{"formula": "B8 BeSe", "case": "external pressure of 2 GPa", "xc": "HLE16", "electron band mass [m_e]": 0.40}
{"formula": "Na2GeN2", "sg": "C2/m", "xc": "LDA", "electron band mass [m_e]": 0.27}
{"formula": "BaCaBiBr", "sg": "R-3m", "xc": "HSE06", "remark": "doubtful", "electron band mass [m_e]": 0.21}
{"formula": "trigonal cesium tin bismuth bromide (CsSnBiBr6)", "sg": "P312, trigonal", "xc": "HSE06", "electron band mass [m_e]": 0.67}